BaGe4O9 (P321); a search for surface states (r2SCAN) (remark: a learned potential puts a cut that couldn't be used 0.35 J/m² lower); calculated reach of empty surface states into the gap 0.06 eV; calculated reach of filled surface states into the gap 1.36 eV
NbAlCa$_2$O$_6$ (R$\bar{3}$); DFT-r2SCAN; net magnetic moment 0.00 μB per atom
Ni$_{14}$La$_4$Br (Cmmm); DFT-r2SCAN (remark: the magnetic order is undecided); net magnetic moment 0.18 μB per atom
W$_2$Ti$_9$O$_{24}$ (C2); DFT-HSE06; calculated band gap 2.44 eV
MgTiPt2 (Fm-3m), neutral Mg vacancy, Mg-rich; DFT-r2SCAN; formation energy 2.08 eV
WMn$_3$N$_4$ (Pmn2$_1$); DFT-r2SCAN; formation energy -0.63 eV per atom
AlTaO$_4$ (aluminium tantalate) (P2/c); DFT-r2SCAN; shear modulus 112 GPa; Young's modulus 289 GPa
Lu8O11 (Cc); DFT-r2SCAN; bulk modulus 147 GPa
W$_3$NaC$_2$N$_2$ (P$\bar{3}$m1); DFT-r2SCAN; volume 10.7 Å³ per atom
PbBaTe$_2$ (R$\bar{3}$m); HSEsol; net magnetic moment 0.00 μB per atom
Mo$_6$Li$_{12}$O$_{23}$Se (P1); G₀W₀@r2SCAN, before the exciton; calculated band gap by G0W0, before the exciton 5.62 eV
MoPb$_6$KS$_{24}$ (Pm); r2SCAN+rVV10; volume 25.7 Å³ per atom